beta-MoSi2: theory against experiment

Density
- lab: 6.32 g/cm³ (β, CrSi2 type)
- calculated, r2SCAN+rVV10: 6.36 g/cm³
- calculated, DFT-PBE: 6.219 g/cm³
- calculated, DFT (LDA): 6.47 g/cm³
- calculated, DFT-r2SCAN: 6.33 g/cm³
- calculated, DFT-HSE06: 6.395 g/cm³
- calculated, DFT-PBEsol: 6.359 g/cm³

Lattice constant a
- lab: 4.642 Å (CrSi2 type (C40), high-temperature)
- lab: 4.605 Å (CrSi2 type, low-temperature phase)
- lab: 4.596 Å (CrSi2 type, hexagonal, 300 K)
- calculated, DFT-HSE06: 4.57 Å
- calculated, DFT-r2SCAN: 4.586 Å
- calculated, DFT-PBE: 4.614 Å
- calculated, DFT (LDA): 4.551 Å
- calculated, DFT-PBEsol: 4.576 Å

Lattice constant c
- lab: 6.56 Å (CrSi2 type, low-temperature phase)
- lab: 6.529 Å (hexagonal C40, metastable phase)
- lab: 6.55 Å (β, CrSi2 type)
- lab: 6.559 Å (CrSi2 type (C40), high-temperature)
- calculated, DFT-PBE: 6.61 Å
- calculated, DFT-PBEsol: 6.569 Å
- calculated, DFT-r2SCAN: 6.578 Å
- calculated, DFT-HSE06: 6.547 Å
- calculated, DFT (LDA): 6.531 Å